{"formula": "(110) MoB4 surface", "sg": "Immm", "case": "12.6 Å film", "xc": "PBE", "theoretical energy band gap [eV]": 0.00}
{"formula": "(100) HfZrO4 surface", "sg": "P2_1", "case": "10.1 Å film", "xc": "PBE", "E_vac − E_VBM [eV]": 7.04}
{"formula": "AgCuIn2Te4", "sg": "I-4", "case": "Cd substitutional on In (site 1 of 2), 1 in 8", "xc": "PBEsol", "theoretical energy separation between the highest filled and lowest empty states [eV]": 0.000}
{"formula": "B2 CoAl", "sg": "Pm-3m", "lab value": "Young's modulus 294 GPa (B2)", "xc": "LDA", "near-Fermi-level density of states (DOS, window half-width ≈ 0.4 eV) [states/eV per atom]": 0.411, "VRH shear modulus G [GPa]": 129.9, "Hill-averaged Young's modulus [GPa]": 322.4, "stiffness matrix element C11 [GPa]": 332.8, "stiffness matrix element C12 [GPa]": 145.1, "stiffness matrix element C44 [GPa]": 161.4}
{"formula": "Ir4In5Ga3", "sg": "P-43m", "xc": "PBEsol", "near-Fermi-level density of states (DOS, window half-width ≈ 0.4 eV) [states/eV per atom]": 0.474}
{"formula": "Zr3Ag", "sg": "Pm-3m", "case": "neutral O interstitial defect, 32-atom cell, Zr-rich", "xc": "r2SCAN", "E_form [eV]": -5.78}
{"formula": "TiMoS2Se2", "sg": "P-6m2", "case": "Cl substitutional on S, 1 in 8", "xc": "PBE+D3(BJ)", "substitution energy E_sub [eV]": -0.68}
{"formula": "TiSSe", "case": "2D slab", "xc": "LDA", "remark": "doubtful", "electron affinity χ [eV]": 6.09}
{"formula": "SnSiGeO6", "sg": "P1", "case": "neutral H interstitial defect, 27-atom cell, from the pure elements", "xc": "r2SCAN", "remark": "doubtful: it includes the strain energy of another functional's geometry", "E_form [eV]": 0.99}
{"formula": "In2GaAlP4", "sg": "R3m", "case": "neutral Al-on-In antisite (site 2 of 2), 32-atom cell", "lab value": "undoped Al0.25Ga0.25In0.5P (alloy, F-43m): band gap 2.25 eV (disordered alloy, at direct-indirect crossover composition)", "xc": "HSE03", "theoretical largest Eg near the Fermi energy [eV]": 1.617, "theoretical energy separation between the highest filled and lowest empty states [eV]": 1.617}
{"formula": "Sc3AlInN5", "sg": "Imm2", "xc": "LDA", "hole effective mass (harmonic mean over directions) [m0]": 0.463}
{"formula": "BaCeO2F2", "sg": "R3m", "xc": "HSE03", "theoretical energy band gap [eV]": 3.26}
{"formula": "CdZnSnGeO6", "sg": "R3", "case": "neutral missing Ge atom, 40-atom cell, from the pure elements", "xc": "PBE+D3(BJ)", "remark": "doubtful: it includes the strain energy of another functional's geometry", "E_form [eV]": 9.58}
{"formula": "GaS", "case": "sheet", "xc": "PBE", "electron affinity χ [eV]": 3.93}
{"formula": "HgZnSeTe", "sg": "R3m", "xc": "LDA", "remark": "doubtful: it includes the strain energy of another functional's geometry", "heat of formation [eV/atom]": -0.29}
{"formula": "(11-20) ZrNbN2 surface", "sg": "P-6m2", "case": "4.6 Å film", "xc": "r2SCAN", "near-Fermi-level density of states (DOS, window half-width ≈ 0.2 eV) [states/eV per atom]": 0.711}